Formula  Case  Theory  Bader charge of the reacting Ti atom at the transition state [e]  Bader charge of the reacting Hf atom at the transition state [e]  Bader charge of the reacting Cl atom at the transition state [e]
clean TiN(100)  reaction HfCl3* → HfCl2* + Cl* (further dissociation; following HfCl4 → HfCl3* + Cl*; the grafted Hf is bonded to one N of the surface), 1.16 nm² supercell  r2SCAN+rVV10  1.91  1.57  -0.72